Compound; Space group; System; Theory; Remark; Result
indium gallium zinc oxide; P2/m; boron at an interstitial site (B_i), ordered-cation model, at the energy minimum of the migration pathway; r²SCAN; "a rival form or path lies close; not checked against measurements"; "V_rel (q = +3, EF = VBM) 19.8 Å^3; relaxation volume (charge state +3, electron reservoir at the CBM) 29.3 Å^3"
monoclinic gallia; -; gallium self-interstitial (Ga_i), most favourable atomic arrangement for each defect charge; HSE; not checked against measurements; "V_rel (q = +1, EF = VBM) 19.6 Å^3; relaxation volume (charge state +1, electron reservoir at the CBM) 27.0 Å^3; sensitivity of the defect formation energy to biaxial tensile strain in the (001) plane, charge state +1, electron chemical potential at the VBM -314 meV/%; first derivative of the defect formation energy with respect to tensile strain, [100] uniaxial stress, q = +1, Fermi level pinned at the top of the valence band -108 meV/%"